NbPd4 in I4/m, no. 87
functional: r2SCAN+SOC
density of states N(E) averaged over approximately E_F ± 0.4 eV: 0.717 states/eV per atom